Calculated properties

Q: What does PET-MAD give for a (1 0 1)-oriented surface of HoTcSi (Pnma, No. 62)?
A: The adsorption energy of whole N2 by a learned potential, which relaxed the structures is -1.61 eV.

Task: estimate the PET-MAD result for a (1 1 0)-oriented surface of Mo2AlB2 (P4/mbm, No. 127).
Answer: adsorption energy of whole N2 by a learned potential, which relaxed the structures -1.57 eV

Q: What does PET-MAD give for a (1 2 0)-oriented surface of ZrMoRu2P2 (Pmn2_1, No. 31)?
A: The adsorption energy of whole N2 by a learned potential, which relaxed the structures is -0.90 eV.

Q: What does PET-MAD give for a (1 0 1)-oriented surface of LaFe2Si2 (I4/mmm, No. 139)?
A: The adsorption energy of whole N2 by a learned potential, which relaxed the structures is -1.96 eV and the energy of N2's fragments side by side by a learned potential, which relaxed the structures is -2.44 eV.

Q: What does PET-MAD give for a (1 0 1)-oriented surface of ZrMoRu2As2 (P2_1/m, No. 11)?
A: The adsorption energy of whole N2 by a learned potential, which relaxed the structures is -1.26 eV.